First-principles data

## Mo2Pt2Cu (I4mm), using the Mo2Ag2Cu cell parameters
PBE results
mean distance to the nearest neighbour: 2.696 Å
mean distance from the Pt site to its 12 nearest neighbours: 2.816 Å

## Cu2NF (P-4m2), under biaxial strain of -0.8% in the (001) plane
PBE results
lattice constant a: 2.918 Å
lattice constant c: 5.635 Å
density: 5.543 g/cm³
mean distance to the nearest neighbour: 1.958 Å
shortest distance from Cu to its first shell of neighbours: 1.882 Å
longest distance from Cu to its first shell of neighbours: 1.882 Å

## In2Al2BN5 (R3m)
rSCAN results
theoretical smallest direct gap: 0.654 eV

## BeZnSnGeP4 (I-4), +1.5% shear, axes [001] and [110]
PBEsol results
hole mass (harmonic mean over directions): 0.225 m_e
energy relative to the unstrained cell: 0.878 meV/atom
shear stress: 0.961 GPa